Calculated properties

We ran PBEsol on TaTi2NbO8 (Pmmm) (remark: doubtful: the cell and its end members may not have kept one structure) and found that its energy of mixing from TaNb3O8 and TaTi3O8 in the Pmmm structure is -14.00 meV/atom.

We ran PBEsol on a neutral missing P atom in Al2NP (P3m1) (biaxially strained by -2% in the (0001) plane (ordered-cell indices), supercell of 36 atoms) and found that its net spin moment of the cell is 1.058 μB and its largest spin moment on one atom is 0.110 μB.